Hf$_{0.5}$Zr$_{0.5}$O$_2$ in the orthorhombic Pbcn structure with 37.5% Ge substitution on the cation sublattice, cell and ions relaxed to zero stress, single Ge$_{12}$Hf$_{10}$Zr$_{10}$O$_{64}$ SQS cell; r2SCAN+rVV10; crystal volume per cation-sublattice site 32.11 Å3
gaseous Me2S, name: dimethyl sulfide; ωB97M-V without VV10//ωB97X-D3(BJ) (remark: not checked against measurements); static isotropic electronic polarizability α$_{iso}$ 7.37 Å3
hydrogen interstitial in an amorphous HfO$_2$ capacitor stack with Pt(111) electrodes, distance to the outermost electrode plane 1.9 Å, interface 1, sheet density 9.9×10¹³ cm⁻²; DFT (r2SCAN) (remark: one site in one model; only its sign was checked against measurements); shift in electron barrier height (positive if the EWF increases) -0.16 eV
TiSi$_2$ (titanium silicide) in Fddd, orthorhombic, Zn hopping between interstitial positions, c > b > a; RPBE on r2SCAN geometries (remark: not checked against measurements); energy barrier for migration parallel to [110] 0.42 eV; barrier to long-range 3D migration 0.76 eV; formation energy of the highest transition state for Zn migration, referenced to bulk Zn 3.26 eV
H_i near the a-HfO$_2$/a-InGa$_3$Zn$_2$O$_8$ interface, depth of 4.9 Å in amorphous InGa$_3$Zn$_2$O$_8$ from interface 1, 1 O neighbor(s) in charge state +1, 1 Ga and 1 Zn neighbor(s) in charge state -1; DFT (r2SCAN) (remark: one site in one model; one charge is only metastable; a charge may be bound only by the small cell; its depth differs with its charge; the same calculation in HSE06 missed its lab check); ε(+1/0) − E$_{VBM}$, a-InGa$_3$Zn$_2$O$_8$ 4.81 eV
reaction MoO$_2$(C$_2$H$_5$)I* + H* → MoO$_2$I* + C$_2$H$_6$* on the Mo(110) surface; harmonic transition-state theory on optB88-vdW//rev-vdW-DF2 (remark: the same calculation in rev-vdW-DF2 missed its lab check on barriers; only an estimate, as no saddle converged); base-10 logarithm of the per-site forward rate constant in s⁻¹ at 200 °C and unit coverages 4.5; base-10 logarithm of the per-site forward rate constant in s⁻¹ at 300 °C and unit coverages 6.4; base-10 logarithm of the per-site forward rate constant in s⁻¹ at 400 °C and unit coverages 7.8
bare NiAl(110), surface Ni atom (bonded to 6 Al and 4 Ni, and to C and S of the adsorbate; 0.1 Å below the adsorbate-free surface's top heavy atom) beside intact adsorbed COS, coverage 1.08 per nm²; r2SCAN+rVV10 (remark: at best metastable, as a reacted form is lower); shortest Ni-Al bond distance 2.42 Å; longest Ni–Al bond length 2.71 Å; min. Ni-Ni bond distance 2.80 Å; longest Ni-Ni bond distance 2.88 Å; surface–adsorbate Ni–C bond length 2.30 Å; surface–adsorbate Ni–S bond length 2.36 Å
wurtzite AlN in P6$_3$mc, hexagonal, $\mathrm{V_{N}}$, charge +2, spin 1/2, about C3v symmetry, nucleus: N with 4 Al at 1.83 to 1.92 Å, 1.83 Å from the atom with the most spin, mean of 6 alike; PBEsol on HSE06 geometries; ¹⁴N Fermi contact hyperfine constant 3.11 MHz; b(¹⁴N) in A∥ = a + 2b 0.96 MHz; ¹⁴N NQCC 0.40 MHz; atomic spin population (Voronoi partitioning) 0.019 electrons
intermetallic RhAl in Pm$\bar{3}$m, cubic, free-standing [100] nanowire (d = 1.46 nm), 38-atom Al$_{19}$Rh$_{19}$ repeat unit, axial transport at 300 K; RPBE on rescaled r2SCAN geometries (remark: not checked against measurements); conductance in the ballistic limit 10.1 G₀; ballistic conductance normalised to cross-sectional area 0.451 ×10¹⁵ S/m²; area-normalized ballistic conductance relative to bulk 0.942; σ/σ$_{bulk}$ in the constant relaxation time approximation with τ = τ$_{bulk}$ 0.765
OH-terminated amorphous SiO$_2$ (4.1 OH nm⁻²), band of the O-H stretch of hydrogen-bonded OH bonded to Si (one mode per cell) at the reacting site after the step O-H* + HfCl4 → O-HfCl3* + HCl, lateral cell size 1.5 nm²; rev-vdW-DF2 (remark: one small patch, and a learned potential made the glass; the product may have lower forms); d$_{avg}$ of the bonds involved in the stretching mode 0.988 Å
adsorbate-free Rh (111) facet, surface Rh atom (bonded to 9 Rh, and to Al of the adsorbate; level with the adsorbate-free surface's top heavy atom; one of 2 alike) beside reacted AlMe2(OiPr) (split into C4H10AlO (on Rh) and CH3 (on Rh)), 1.01 nm⁻² coverage; RPBE ΔSCF on r2SCAN+rVV10 geometries (remark: its lab check passed, but had no case like this; other products may be lower); Fermi-referenced Rh 3d5/2 XPS binding energy calibrated to a single measured peak 306.81 eV; rhodium 3d5/2 core-electron binding energy shift (ΔCEBE) from the same level in the substrate -0.40 eV
the gas-phase reaction Bi(OH)2 → Bi(OH) + OH; PBE0-D3(BJ) (remark: not checked against measurements); BDE at 298 K 253.4 kJ/mol; ΔrS(298 K, 1 bar) 127 J/(mol K)
Hf$_{0.5}$Zr$_{0.5}$O$_2$ in the tetragonal P42/nmc phase with 12.5% gadolinium and 12.5% tantalum substitution on the cation sublattice, cell and ions relaxed to zero stress, single Hf$_{12}$Zr$_{12}$Gd$_4$Ta$_4$O$_{64}$ SQS cell; DFT (PBEsol) (remark: the same calculation in r2SCAN+rVV10 missed its lab check); energy relative to the polar o-phase (Pca2_1) -3.4 meV per formula unit
adsorbate-free Co (0001) facet, C atom (in C3H7ClSi; bonded to 2 H and 2 C) of reacted Si(nPr)Cl3 (split into C3H7ClSi (on Co) and 2 × Cl (on Co)), 1.19 nm⁻² coverage; RPBE ΔSCF on r2SCAN+rVV10 geometries (remark: its lab check passed, but had no case like this; other products may be lower; the hole is probably overscreened in this small cell; a charge-transfer final state, so the main line may lie higher); Fermi-referenced C 1s XPS binding energy calibrated to a single measured peak 284.82 eV
the second intermediate in the aqueous cleavage of the Si-O bond of Si(OSiH3)2(OH)-OSiH3 (a cluster model of SiO2) by HF with HCl, 3 further explicit waters, etchant at 1 mol/L, its parts already together, associative path; at this point: adduct; B3LYP-D4/C-PCM; interatomic distance r(Si-O) for the bond to the departing group 1.851 Å; d(Si–F) of the new bond 1.689 Å; ∠(new ligand–central atom–leaving group) 176 deg
a-In-Ga-O (cation ratio In:Ga = 3:1), O atom (bonded to 3 Ga; 3.56 Å from the defect) at interstitial H (charge -1; as H on metal; nearest metals Ga at 1.7 Å, In at 1.7 Å, Ga at 2.6 Å, In at 2.9 Å and In at 3.4 Å); DFT (r2SCAN) (remark: such values missed their lab check; a learned potential made the glass; usually not the lowest form at this charge; includes a lasting rearrangement of the glass); C_Q(¹⁷O) 3.74 MHz; asymmetry η$_Q$ of the quadrupole coupling tensor 0.78